First-principles data

compound & symmetry & case & method & VBM depth below vacuum [eV] \\
\hline
CrBa2O4 & P2_1/c & (010)-oriented surface, a half-occupied layer of Ba2O2 termination above Ba, pattern: 2 of 2 that end so, from the bulk band edges & r²SCAN+U & 2.41 \\
CuMgYP2 & P3m1 & (10-12)-oriented surface, P termination above Mg, from the bulk band edges & HSE06 & 3.97 \\
CaFe2Si4O12 & C2 & (11-1) surface, ending in 0.5 Ca (out of CaO) over O, from the bulk band edges & HSE06 & 7.79 \\
CaBa5Te6 & C2/m & (10-1)-oriented surface, Te termination above Ba5CaTe4, from the bulk band edges & HSE06 & 4.76 \\